{"compound": "Hf₂As₃S", "space_group": "P4mm", "method": "HSE", "remark": "doubtful: it includes the strain energy of another functional's geometry", "E_f [eV per atom]": -1.01}